{"formula": "orthorhombic Bi2Ca2O7", "sg": "Imma, no. 74", "case": "gap: HSE06, wavelength: 430, thickness: 400", "xc": "r2SCAN with spin-orbit coupling, by independent particles and with the shift to HSE06's gap, at long wavelengths", "n(0) (IPA, with SOC)": 2.14, "Δn(ω→0) (IPA+SOC)": 0.016}